DFT results

With r²SCAN+U+rVV10, we obtain for LiMnPO4·6H2O in R3c (remark: the magnetic order is undecided) a net magnetization of 0.20 μB/atom.
Calculations on NaO6ScSi2 in C2/c, monoclinic with PBE yield a net magnetization of 0.00 μB/atom.
Calculations on NbPSe3 in R-3, rhombohedral with r2SCAN yield a net magnetization of 0.00 μB/atom.
With r²SCAN+rVV10, we obtain for Tl2AgCuTe2 in P21/m a net magnetization of 0.00 μB/atom.